Calculated properties

clean Si(001)-2×1, strained by +1.5% in its plane, neutral P atom on Si's site, 2.44 nm² surface cell
functional: r²SCAN+rVV10
remark: this method missed its lab check; the reference's carrier lies at the surface, so it depends on that one's depth
segregation energy from the ninth atomic layer to the top atomic layer (negative if favourable): -1.11 eV
segregation energy from the ninth atomic layer to the second atomic layer (negative if favourable): -0.35 eV
segregation energy from the ninth atomic layer to the third atomic layer (between the dimer rows) (negative if favourable): 0.04 eV
segregation energy from the ninth atomic layer to the third atomic layer (under a dimer row) (negative if favourable): -0.50 eV
segregation energy from the ninth atomic layer to the fourth atomic layer (between the dimer rows) (negative if favourable): -0.03 eV
segregation energy from the ninth atomic layer to the fourth atomic layer (under a dimer row) (negative if favourable): -0.55 eV

H-covered Si(001)-2×1, strained by −3.0% in its plane, neutral Ga atom on Si's site, 2.22 nm² cell
functional: RPBE//r²SCAN+rVV10
remark: r2SCAN+rVV10 missed its lab check
segregation energy from the ninth atomic layer to the top atomic layer (negative if favourable): -0.08 eV
segregation energy from the ninth atomic layer to the second atomic layer (negative if favourable): 0.02 eV
segregation energy from the ninth atomic layer to the third atomic layer (between the dimer rows) (negative if favourable): -0.18 eV
segregation energy from the ninth atomic layer to the third atomic layer (under a dimer row) (negative if favourable): 0.13 eV
segregation energy from the ninth atomic layer to the fourth atomic layer (between the dimer rows) (negative if favourable): -0.11 eV
segregation energy from the ninth atomic layer to the fourth atomic layer (under a dimer row) (negative if favourable): 0.16 eV

H-covered 3C-SiC(001)-2×1, neutral Ga atom on Si's site, 1.52 nm² cell
functional: RPBE//r²SCAN+rVV10
remark: r2SCAN+rVV10 missed its lab check; a carrier lies partly on the slab's underside
segregation energy from the ninth atomic layer to the top atomic layer (negative if favourable): -0.67 eV
segregation energy from the ninth atomic layer to the third atomic layer (between the dimer rows) (negative if favourable): 0.11 eV
segregation energy from the ninth atomic layer to the third atomic layer (under a dimer row) (negative if favourable): -0.03 eV
segregation energy from the ninth atomic layer to the top atomic layer, with that site's H gone to the gas as ½ H2 (negative if favourable): -0.99 eV

clean strained Si(001)-(2×1), ε_∥ = +3.0%, neutral Pb atom on Si's site, surface cell area 2.51 nm²
functional: RPBE//r²SCAN+rVV10
remark: r2SCAN+rVV10 missed its lab check
segregation energy from the ninth atomic layer to the top atomic layer (negative if favourable): -1.75 eV
segregation energy from the ninth atomic layer to the second atomic layer (negative if favourable): -0.54 eV
segregation energy from the ninth atomic layer to the third atomic layer (between the dimer rows) (negative if favourable): -0.50 eV
segregation energy from the ninth atomic layer to the third atomic layer (under a dimer row) (negative if favourable): -0.20 eV
segregation energy from the ninth atomic layer to the fourth atomic layer (between the dimer rows) (negative if favourable): -0.34 eV
segregation energy from the ninth atomic layer to the fourth atomic layer (under a dimer row) (negative if favourable): 0.06 eV

H-covered Si(001)-2×1, strained by −3.0% in its plane, neutral Al atom on Si's site, 2.22 nm² cell
functional: RPBE//r²SCAN+rVV10
remark: r2SCAN+rVV10 missed its lab check
segregation energy from the ninth atomic layer to the top atomic layer (negative if favourable): -0.24 eV
segregation energy from the ninth atomic layer to the second atomic layer (negative if favourable): -0.04 eV
segregation energy from the ninth atomic layer to the third atomic layer (between the dimer rows) (negative if favourable): -0.25 eV
segregation energy from the ninth atomic layer to the third atomic layer (under a dimer row) (negative if favourable): 0.13 eV
segregation energy from the ninth atomic layer to the fourth atomic layer (between the dimer rows) (negative if favourable): -0.15 eV
segregation energy from the ninth atomic layer to the fourth atomic layer (under a dimer row) (negative if favourable): 0.17 eV